Simulation summary

clean Si(001)-(2×1) with a single subsurface C dopant atom just under the site, reaction SiH2Cl2(g) → SiHCl2* + H* (dissociative adsorption) at the two atoms of one dimer (bare Si and bare Si), 2.36 nm² simulation cell / rev-vdW-DF2//r2SCAN+rVV10 (remark: not checked against measurements) / adsorption energy before reaction (negative if bound): -0.50 eV / reaction energy (from the separated reactants to the product): -2.27 eV
adsorbate-free Ru(0001), F atom (bonded to 3 Ru of the surface) of adsorbed atomic F, adsorbate coverage of 0.99 per nm² / r2SCAN+rVV10 / shortest bond length F-Ru (to the surface): 2.22 Å / longest bond length F-Ru (to the surface): 2.26 Å / height above the adsorbate-free surface's top heavy atom: 1.6 Å
OH/H2O-terminated GaN(0001), with OH on 3/4 and H2O on 1/4 of the topmost Ga atoms, reaction OH* + BuSH → SBu* + H2O (BuSH = butanethiol), cell footprint 1.05 nm², gas pressure set to 10 Pa / transition-state theory on rev-vdW-DF2//r2SCAN+rVV10 (remark: this method missed its lab check on sticking probabilities; a lower path may exist; other bonds change too; the polar slab has an unscreened field; the slab has a lower form) / log10 of the net rate per site in s⁻¹, ignoring competing reactions (150 °C): -9.2 / log10 of the net rate per site in s⁻¹, ignoring competing reactions (250 °C): -8.0 / log10 of the net rate per site in s⁻¹, ignoring competing reactions (350 °C): -7.1 / log10 of the net rate per site in s⁻¹, ignoring competing reactions (450 °C): -6.5
CaSi2 (space group R-3m), Si_{i} / RPBE (remark: not checked against measurements) / effective formation energy (stoichiometric crystal at 300 °C): 2.03 eV
an O vacancy in amorphous In2O3, mean over samples / HSE06 + transition-state theory with r2SCAN prefactors (remark: a learned potential made the glass; not checked against measurements) / activation energy of the defect's diffusivity (charge +2, 100 to 400 °C): 1.13 eV
interstitial Pb atom in amorphous hydrogenated silicon carbonitride, a-SiCN:H, containing 39 at.% H, net charge +2, Fermi energy at midgap, cell average over ground-state sites / r2SCAN+rVV10 on r2SCAN geometries (remark: not checked against measurements; the glass is a bond-switching model; the glass settled further in some cells) / solution energy (against bulk Pb): 3.15 eV / solution energy (against a free Pb atom): 0.05 eV
antipolar orthorhombic ZrO2 (space group Pbca) in which silicon substitutes for 12.5% of the cations by filling consecutive cation layers one at a time (layers normal to b of the polar phase), variable-cell relaxation to zero stress, Zr28Si4O64 supercell / PBEsol (remark: not checked against measurements) / shortest edge of the pseudocubic cell: 4.965 Å / middle edge of the pseudocubic cell: 5.084 Å / longest edge of the pseudocubic cell: 5.196 Å
Si(111), with one H on each top Si atom / HSE06+D3(BJ)//r2SCAN+rVV10 (remark: a thin slab's edges, which may be those of its other face) / valence band maximum relative to the vacuum level: -5.15 eV / conduction band minimum relative to the vacuum level: -3.44 eV
monoclinic P21/c ZrO2 with 18.8% cation-site Yb doping and 4.69% of O sites vacant for charge compensation, fully relaxed Zr26Yb6O61 supercell, one special quasi-random structure / r2SCAN+rVV10 (remark: not checked against measurements; the monoclinic phase is strongly distorted) / mean optical permittivity: 4.64
amorphous In-Ga-Zn oxide (In:Ga:Zn = 3:2:1), O atom (neighbours Ga at 1.81 Å (which has 4 O), In at 2.15 Å (6 O), In at 2.16 Å (4 O); 2.86 Å from the defect) at an O vacancy holding one H (charge -1; as H on metal; the missing O was bonded to 2 In, 1 Ga and 1 Zn; nearest metals Ga at 2.1 Å, In at 2.1 Å, Zn at 2.4 Å, In at 2.5 Å and In at 3.6 Å) / HSE06 ΔSCF on r2SCAN geometries (remark: not checked against measurements; a learned potential made the glass; metals trap two of the electrons, and in HSE06 such forms are almost never as stable as charge +1; includes a lasting rearrangement of the glass; without the cell's charged background, about 0.2 eV higher per unit of positive charge) / core-level O 1s binding-energy shift (relative to its element's mean in the defect-free film): -0.56 eV
gas-phase dissociative electron attachment e⁻ + Mo(NtBu) → Mo + NtBu⁻ / r2SCAN-D4//ωB97X-D3(BJ) (remark: not checked against measurements; a ground state's spin is unsure) / thermochemical threshold energy at 0 K: 2.58 eV
reactant complex of the gas-phase ligand exchange Cu(iPr-amd) + SiH2Cl2 → CuCl + SiH2ClN(C(CH3)(NCH(CH3)2))(CH(CH3)2), singlet; iPr-amd: N,N'-diisopropylacetamidinate / PW6B95-D3(BJ)//ωB97X-D3(BJ) (remark: not checked against measurements) / enthalpy at 298 K relative to the separated reactants: -87.8 kJ/mol